Calculated properties

Formula, Space group, Theory, V/N [Å^3/atom]
monoclinic TiMoN, "C2/c, no. 15", PET-OMAD-S (machine-learned potential), 11.8